With rev-vdW-DF2, we obtain for an ordered monolayer of the phosphonic acid C8H19O3P (R-PO(OH)2 → RPO3H* + H*, R = octyl, H* on a surface anion) on bare (0001) surface of α-Al2O3 (2.56 molecules/nm², 1 per cell) (remark: protons moved, so the layer isn't quite the equation's product; includes a rearrangement of the surface) a number of gauche defects in the tails of 0 per cell, a number of adsorbate–surface bonds averaged over the molecules of 3 per molecule and a mean d(O_mol–Al_surf) of 1.82 Å. Calculations on an ordered monolayer of the alkyne C6H10 (R-C≡CH → RCC* + ½ H2, R = butyl) on clean TiN(100) surface (3.2 molecules/nm², 2 per cell) with rev-vdW-DF2 yield a number of gauche defects in the tails of 0 per cell, a number of adsorbate–surface bonds averaged over the molecules of 1 per molecule and a mean d(C_mol–Ti_surf) of 2.09 Å. Calculations on an ordered monolayer of the phosphonic acid C12H27O3P (R-PO(OH)2 → RPO3* + H2, R = dodecyl) on clean ruthenium (0001) surface (3.17 molecules/nm², 1 per cell) with rev-vdW-DF2 yield a number of gauche defects in the tails of 0 per cell, a number of adsorbate–surface bonds averaged over the molecules of 3 per molecule and a mean d(O_mol–Ru_surf) of 2.06 Å. Calculations on an ordered monolayer of the carboxylic acid C13H23F3O2 (R-COOH → RCOO* + H*, R = 12,12,12-trifluorododecyl, H* on a surface anion) on bare monoclinic HfO2(-111) (2.29 molecules per nm², 1 per cell) with rev-vdW-DF2 yield a number of gauche defects in the tails of 0 per cell, a number of adsorbate–surface bonds averaged over the molecules of 2 per molecule and a mean d(O_mol–Hf_surf) of 2.21 Å. With rev-vdW-DF2, we obtain for an ordered monolayer of the carboxylic acid C13H26O2 (R-COOH → RCOO* + H*, R = dodecyl, H* on a surface anion) on clean TiO2 anatase (101) (3.45 molecules/nm², 2 per cell) a number of gauche defects in the tails of 0 per cell, a number of adsorbate–surface bonds averaged over the molecules of 1.5 per molecule and a mean d(O_mol–Ti_surf) of 2.04 Å. Calculations on an ordered monolayer of the carboxylic acid C5H10O2 (R-COOH → RCOO* + ½ H2, R = butyl) on clean copper (111) surface (3.64 molecules/nm², 1 per cell) with rev-vdW-DF2 yield a number of gauche defects in the tails of 0 per cell, a number of adsorbate–surface bonds averaged over the molecules of 2 per molecule and a mean d(O_mol–Cu_surf) of 2.00 Å. With rev-vdW-DF2, we obtain for an ordered monolayer of the thiol C4H10S (R-SH → RS* + ½ H2, R = butyl) on bare W(110) (3.54 molecules per nm², 1 per cell) a number of gauche defects in the tails of 0 per cell, a number of adsorbate–surface bonds averaged over the molecules of 3 per molecule and a mean d(S_mol–W_surf) of 2.49 Å. Calculations on an ordered monolayer of the carboxylic acid C9H18O2 (R-COOH → RCOO* + ½ H2, R = octyl) on clean silver (111) surface (5.56 molecules/nm², 2 per cell) with rev-vdW-DF2 yield a number of gauche defects in the tails of 0 per cell, a number of adsorbate–surface bonds averaged over the molecules of 2.5 per molecule and a mean d(O_mol–Ag_surf) of 2.31 Å. Calculations on an ordered monolayer of the silanetriol C11H27NO3Si (O-H* + R-Si(OH)3 → O-Si(OH)2R* + H2O, R = 11-aminoundecyl) on α-cristobalite SiO2(101) surface with 4.9 single silanol groups per nm² (4.9 molecules/nm², 2 per cell) with rev-vdW-DF2 (remark: the silanes aren't cross-linked) yield a number of gauche defects in the tails of 0 per cell, a number of adsorbate–surface bonds averaged over the molecules of 1 per molecule and a mean d(Si_mol–O_surf) of 1.67 Å. Calculations on an ordered monolayer of the phosphonic acid C8H19O3P (R-PO(OH)2 → RPO3H* + ½ H2, R = octyl) on bare Au(111) (3.92 molecules per nm², 2 per cell) with rev-vdW-DF2 (remark: without the herringbone reconstruction) yield a number of gauche defects in the tails of 0 per cell, a number of adsorbate–surface bonds averaged over the molecules of 2 per molecule and a mean d(O_mol–Au_surf) of 2.31 Å. Calculations on an ordered monolayer of the alkene C14H28 (Si-H* + R-CH=CH2 → Si-CH2CH2R*, R = dodecyl) on H-terminated Si(111) (one H per surface Si atom) (3.13 molecules/nm², 2 per cell) with rev-vdW-DF2 yield a number of gauche defects in the tails of 0 per cell, a number of adsorbate–surface bonds averaged over the molecules of 1 per molecule and a mean d(C_mol–Si_surf) of 1.92 Å. With rev-vdW-DF2, we obtain for an ordered monolayer of the thiol C11H22S (R-SH → RS* + H*, R = undec-10-enyl, H* on a surface anion) on bare monoclinic WO3(001) (3.69 molecules per nm², 2 per cell) (remark: protons moved, so the layer isn't quite the equation's product) a number of gauche defects in the tails of 0 per cell, a number of adsorbate–surface bonds averaged over the molecules of 1 per molecule and a mean d(S_mol–W_surf) of 2.86 Å. Calculations on an ordered monolayer of the carboxylic acid C9H18O2 (R-COOH → RCOO* + ½ H2, R = octyl) on clean molybdenum (110) surface (4.09 molecules/nm², 2 per cell) with rev-vdW-DF2 (remark: a carboxylate has bent over, and binds through its carbon too) yield a number of gauche defects in the tails of 0 per cell, a number of adsorbate–surface bonds averaged over the molecules of 6 per molecule, a mean d(O_mol–Mo_surf) of 2.18 Å and a mean d(C_mol–Mo_surf) of 2.43 Å. With rev-vdW-DF2, we obtain for an ordered monolayer of the amine C4H11N (R-NH2 → RNH2*, R = butyl) on clean Cu2O(111) surface (4.84 molecules/nm², 3 per cell) (remark: a non-stoichiometric surface may be more stable; not every molecule is bonded to the surface; includes a rearrangement of the surface) a number of gauche defects in the tails of 0 per cell, a number of adsorbate–surface bonds averaged over the molecules of 0.67 per molecule and a mean d(N_mol–Cu_surf) of 1.94 Å.